First-principles data

Crystal, Space group, System, Method, Remark, Unpaired electrons (charge +1), Unpaired electrons (charge 0)
Ag2Mo2O7, P-1, "Cd on Ag's site, site 2i at 0.23 0.73 0.54", r²SCAN with HSE06 band edges, further charges may be stable, 0.00, 1